Computed values

| Formula | Symmetry | System | Functional | Result |
|---|---|---|---|---|
| cubic RhAgCs2F6 | Fm-3m | - | hybrid DFT (HSE06) | calculated smallest direct gap 3.828 eV |
| tetragonal SnAl2Se | I-42d | +2% biaxial strain in the (110) plane | GW (G0W0 from HSE06) | calculated band gap 1.60 eV |